DFT results

compound, space group, system, method, remark, result
bare molybdenum(110), -, "reaction GaCl3 → GaCl2* + Cl* at a full inhibitor layer of (dimethylamino)trimethylsilane (bound by SiMe3(NMe2) → SiC5H14N* + ½ H2; 2.0 per nm²), less one molecule per cell,, 1.54 nm² periodic slab model", optB88-vdW//r²SCAN+rVV10, not checked against measurements; other bonds change too, reaction energy (from the separated reactants to the adsorbed products) -4.94 eV
"zinc- and zirconium-codoped wurtzite AlN, with 8.33% and 8.33% of cation sites occupied, respectively", -, "zero stress, single Al₄₀Zn₄Zr₄N₄₈ SQS, monodomain state", r²SCAN+rVV10, not checked against measurements, elastic constant C11 358 GPa; elastic constant C12 144 GPa; elastic constant C13 116 GPa; elastic constant C33 323 GPa; elastic constant C44 105 GPa
reaction Ti(N(CH3)2)2(Cp)* → Ti(N(CH3)2)(Cp)* + N(CH3)2* on Al-terminated Al3Ti(110), -, -, RPBE//rev-vdW-DF2, this method puts whole depositions too far uphill, reaction energy (each species adsorbed separately) -0.65 eV
HfZrO₄, "Pc, monoclinic", "Hᵢ-La_Hf pair, polar orthorhombic phase, Hf and Zr in alternate (001) planes, charge 0, C1 symmetry, local vibrational mode: the 2nd highest of 2, a bend or wag of H across its bond to O", r2SCAN meta-GGA, -, isotope shift of the harmonic wavenumber (¹⁸O in place of ¹⁶O at an O 0.97 Å from the defect's H) -2.1 cm-1
amorphous SiO₂ with 4.1 OH per 100 Å² of surface, -, "reaction O-[C4H12NSi]* + Ru(dmpd)2 → O-Ru(dmpd)* + [C4H12NSi]dmpd (Ru(dmpd)2 = bis(2,4-dimethylpentadienyl)ruthenium) at a full inhibitor layer of bis(dimethylamino)dimethylsilane (bound by SiMe2(NMe2)2 + H* → SiC4H12N* + C2H7N; 2.1 per nm²), 1.45 nm² periodic slab model", rev-vdW-DF2//r²SCAN+rVV10, not checked against measurements; one patch of a glass that a learned potential made; the slab has a lower form, reaction energy (from the separated reactants to the adsorbed products) 2.05 eV; reaction energy (from the separated reactants to the separated products) 2.47 eV
amorphous Al2O3 on amorphous InGaZnO4, -, "O atom (bonded to 1 H at 0.99 Å, 1 Ga at 1.88 Å and 1 In at 2.23 Å; bonded to the added H; 3.8 Å into the amorphous InGaZnO4 from the interface) at interstitial H (charge +1; 4.7 Å into the amorphous InGaZnO4 from the interface) in a stack", PBEsol ΔSCF on HSE06 geometries, atoms' shifts narrowly missed their lab check; one small model of the interface; includes a wider rearrangement of the stack, final-state (screening) part of the O 1s shift (relative to the mean line inside the amorphous InGaZnO4 without the defect) 0.86 eV
gas-phase dissociative ionization e⁻ + Ta(NMe2)2 → Ta(NMe2) + NMe2⁺ + 2 e⁻, -, -, r²SCAN-D4//ωB97X-D3(BJ), "not checked against measurements; a ground state's spin is unsure; the ion is taken intact, though it has a lower isomer", thermochemical threshold energy at 0 K 12.30 eV
"Se–Rb pair (neutral atoms, isolated)", -, "lowest-energy state found, zero impact parameter, as a function of c.m. collision energy", scalar-relativistic MP2, not checked against measurements, distance of closest approach (at 1 eV) 2.110 Å; distance of closest approach (at 3 eV) 1.978 Å; distance of closest approach (at 10 eV) 1.726 Å; distance of closest approach (at 30 eV) 1.435 Å; distance of closest approach (at 100 eV) 1.127 Å; distance of closest approach (at 300 eV) 0.855 Å
gas-phase dissociation BCl2(NHtBu) → BCl2 + NHtBu, -, -, r²SCAN-D4//ωB97X-D3(BJ), not checked against measurements, bond dissociation energy at 0 K 5.18 eV
bare monoclinic HfO2(-111), -, "ordered monolayer of the phosphonic acid C4H11O3P (R-PO(OH)2 → RPO3H* + H*, R = butyl, H* on a surface anion), 4.58 molecules per nm², 2 per cell", rev-vdW-DF2, "a proton has passed between the heads, so the equation gives their average form", number of gauche bonds in the tails 0 per cell; mean number of bonds to the surface 1.5 per molecule; mean bond length from the molecule's O to the surface's Hf 2.16 Å
the aqueous reaction H2O + SiF2(OH)2 → HF + SiF(OH)3, -, "undissociated molecules at 1 mol/L in pure water, no explicit solvent", DLPNO-CCSD(T)/CBS//B3LYP-D4 plus ωB97M-V/SMD solvation, checked against only a few measurements; the continuum hydrates HF too weakly, Gibbs energy of reaction at 25 °C 30.2 kJ/mol
amorphous In-Ga mixed oxide with a molar In-to-Ga ratio of 1:2, -, "H atom (of a hydroxyl; nearest O at 0.977 and 1.79 Å; its O has In at 2.09 Å (which has 5 O), In at 2.15 Å (6 O)) at an O vacancy holding two H (charge +2; as one H on metal and a hydroxyl; the missing O was bonded to 1 In and 2 Ga; nearest metals Ga at 1.8 Å, In at 2.1 Å, Ga at 2.2 Å, In at 3.3 Å and Ga at 3.6 Å)", HSE06 on r²SCAN geometries, "such values missed their lab check, which had only other elements; a learned potential made the glass; the structure isn't a minimum in HSE06", quadrupole coupling C_Q of ²H 0.252 MHz; field-gradient asymmetry η 0.09
gaseous PdOF⁻, -, "triplet, anion of: fluorooxopalladium", ωB97X-D3(BJ), -, harmonic wavenumber (mode 1 of 4 in ascending order) 149 cm-1; harmonic wavenumber (mode 2 of 4 in ascending order) 151 cm-1; harmonic wavenumber (mode 3 of 4 in ascending order) 474 cm-1; harmonic wavenumber (mode 4 of 4 in ascending order) 791 cm-1
BP, F-43m, "30° Shockley partial, Burgers vector 1/6⟨112⟩, line along ⟨110⟩, glide plane (111), core structure: shuffle set, without the glide set's core column, dipole array with cores 15 Å apart", r2SCAN meta-GGA, not checked against measurements, shortest B-P bond (at the P core) 1.91 Å; longest B-P bond (at the P core) 2.04 Å
As substituting for Si at the coincidence interface of C54 TiSi2(001) with Si-terminated 3C-SiC(111), -, "one solute in every 0.59 nm², 3:7 surface cells coincident, 10.7° twist, SiC lattice strained by 1.6% and 1%, axes ordered from a (shortest) to c (longest)", RPBE, "not checked against measurements; an idealized interface, with no sites tried inside the SiC", segregation energy from a substitutional site in bulk TiSi2 (negative if bound) (most stable site) -0.08 eV
GSF configuration at 50% of the 1/6[11-2] slip vector on (111) in a chemically disordered fcc Cu₀.₉₁₇Mg₀.₀₈₃ alloy, -, without solute segregation, r2SCAN meta-GGA, not checked against measurements, generalized stacking fault energy 151 mJ/m²
"Na–Ar pair (neutral atoms, isolated)", -, "lowest-energy state found, zero impact parameter, as a function of c.m. collision energy", scalar-relativistic r²SCAN, not checked against measurements, distance of closest approach (at 1000 eV) 0.3934 Å; distance of closest approach (at 3000 eV) 0.2385 Å
bare Cu(111), -, "bis(ethylcyclopentadienyl)ruthenium adsorbed on a full inhibitor layer of acetic acid (bound by AcOH → C2H3O2* + ½ H2; 6.7 per nm²), less one molecule per cell,, 1.48 nm² cell", transition-state theory on optB88-vdW//r²SCAN+rVV10, not checked against measurements; with estimated vibrations, Arrhenius activation energy of molecular desorption (250 °C) 0.77 eV; log10 of the rate constant of molecular desorption in s⁻¹ (150 °C) 9.0; log10 of the rate constant of molecular desorption in s⁻¹ (250 °C) 10.8; log10 of the rate constant of molecular desorption in s⁻¹ (350 °C) 12.0
CN⁻ binding to [Ga(H₂O)₆]³⁺ in water (giving [Ga(CN)(H₂O)₅]²⁺ + H₂O), -, "ligand, in any protonation state: cyanide", PBE0-D3(BJ)/SMD//B3LYP-D4 with 12 explicit outer waters, the same calculation in ωB97M-V/SMD missed its lab check; the method's mean absolute error on like measurements is 2.2 log units, log10 of the binding constant at 25 °C 8.0
β-Si₃N₄, -, "V_Si-V_N pair, charge +1, spin 1, on the N site with 3 Si at a mean 1.73 Å, about C1 symmetry, nucleus: N with 2 Si at 1.69 to 1.70 Å, with the most spin", r²SCAN on HSE06 geometries, in a test radical the isotropic part was over 25% off the all-electron value, isotropic ¹⁴N hyperfine coupling a 31.3 MHz; axial ¹⁴N hyperfine coupling b (A∥ = a + 2b) 17.1 MHz
gaseous RuBr2(CO)2⁺, -, "doublet, cation of: dibromodicarbonylruthenium", ωB97X-D3(BJ), a ground state's spin is unsure, Ru-Br distance (center to ligand) 2.334 Å; Ru-C distance (center to ligand) 1.868 Å; Br-Ru-Br angle 162 degrees; Br-Ru-C angle 96 degrees; C-Ru-C angle 87 degrees
"Pca21-phase ZrO₂ with calcium on 3.12% of its cation sites, 1.56% of its O sites vacant to compensate and a further 3.12% vacant without compensation", -, "0 GPa, Zr₃₁CaO₆₁ quasirandom supercell, single configuration, single domain, 1-axis on the long axis, 3-axis on the polarization vector as defined from cubic fluorite", HSE06 hybrid DFT, not checked against measurements, "piezoelectric constant d33 -2.2 pm/V; piezoelectric constant d31 -2.1 pm/V; piezoelectric constant d32 -2.4 pm/V; piezoelectric constant d15 -2.6 pm/V; piezoelectric constant d24 7.7 pm/V; piezoelectric constant d33,f of a clamped film (along c) -3.65 pm/V"
one nickel atom incorporated on the aluminum sublattice of Al₃Sc at 2.5 Å below the Al/Sc-terminated (111) face, -, -, BEEF-vdW on rescaled rev-vdW-DF2 geometries, the same calculation in rev-vdW-DF2 missed its lab check on pure metals, "substitution energy (Ni taken from ferromagnetic solid Ni, Al returned to solid Al) 0.15 eV; segregation energy (from the like site 4.9 Å deep, negative if this site is favored) 0.18 eV"
gas-phase dissociative ionization e⁻ + Sn(dmamp)2 → Sn(dmamp)⁺ + dmamp + 2 e⁻, -, dmamp: 1-dimethylamino-2-methyl-2-propoxo, B2GP-PLYP-D3(BJ)//ωB97X-D3(BJ), not checked against measurements, thermochemical threshold energy at 0 K 9.43 eV
pseudomorphic Pd on Rh(100), -, -, r²SCAN+rVV10, this method missed its lab check on wetting, binding energy per atom of the first monolayer against free atoms (positive if bound) 4.78 eV; energy per atom to bury the first monolayer under the substrate's top layer 0.58 eV
CuAl₂, "I4/mcm, tetragonal", "bound He–vacancy pair, with the vacancy on the Al site,", PBEsol on rescaled r²SCAN geometries, not checked against measurements, log10 of the vacancies per host atom needed to trap half of the He (100 °C) -19.7; log10 of the vacancies per host atom needed to trap half of the He (400 °C) -11.2; log10 of the vacancies per host atom needed to trap half of the He (800 °C) -7.2
W, Im-3m, off-center C on W's site, PBEsol + defect scattering theory, spin-orbit coupling would change it, residual resistivity in the dilute limit 10.6 μΩ cm per at.%
Ni₃Al, "Pm-3m, cubic", "hydrogen diffusing interstitially, over-barrier hopping only", PBEsol + harmonic transition-state theory on rescaled r²SCAN geometries and vibrations, "not checked against measurements; run without spin, though r2SCAN would give the crystal moments", log10 of the diffusivity in m²/s (100 °C) -22.2; log10 of the diffusivity in m²/s (400 °C) -14.6; log10 of the diffusivity in m²/s (800 °C) -11.1; activation energy of diffusion (Arrhenius slope at 400 °C) 1.25 eV; log10 of the diffusion prefactor D0 in m²/s (400 °C) -5.2
"Si0.5Ge0.5(100)-(2×1), with one H on each dimer atom", -, "etch step (*Si)SiF3 + HF(g) + H2O(g) → *SiH + H2O(g) + SiF4(g) (HF breaking the last Si-Si back bond, with H2O as the proton's relay; once the site has reacted with 2 HF), at the Si that starts bonded to F at 1.58, F at 1.59, F at 1.59 and Si at 2.33 Å, whose 2.33 Å bond breaks, 1.22 nm² cell", r²SCAN+rVV10, one random arrangement of the alloy, zero-point correction to the co-adsorption energy of both molecules before reaction 0.15 eV
the second transition state in the aqueous cleavage of the Si-C bond of Si(CH2SiH3)2F-CH2SiH3 (a cluster model of SiC or SiCO) by water, -, "3 further explicit waters, in pure water, associative path; at this point: H transfer", B3LYP-D4/C-PCM, -, Si-C distance (bond to the leaving group) 1.955 Å; magnitude of the imaginary frequency 317 cm-1
clean TiN (100) facet, -, "reaction [C2H5O]* + HfCl4 → Cl* + [C2H5O]HfCl3 at a full inhibitor layer of ethanol (bound by EtOH → C2H5O* + ½ H2; 6.7 per nm²), less one molecule per cell,, 1.78 nm² periodic slab model", r²SCAN+rVV10, not checked against measurements, reaction energy (from the separated reactants to the separated products) 0.21 eV
polar orthorhombic (Pca21) ZrO2 with Mn on 3.12% of the cation sites and compensating vacancies on 1.56% of the O sites, -, "stress-free, one quasi-random Zr31MnO63 cell, single domain, axis 1 the long one and 3 along the polarization as counted from fluorite", DFT-LDA, not checked against measurements, elastic constant C44 79 GPa; elastic constant C55 84 GPa; elastic constant C66 118 GPa